Computed values

When cubic C(110)/monoclinic Cu2SiS3(010) is calculated with r2SCAN+rVV10, the minimum interfacial distance is 1.84 Å.

When the orthorhombic ZnGeN2(010)/orthorhombic GeSe(001) heterointerface is calculated with r2SCAN+rVV10 with HSE06 band edges, the VBO (ZnGeN2 − GeSe) is -1.56 eV and the CBO (ZnGeN2 − GeSe) is 0.37 eV.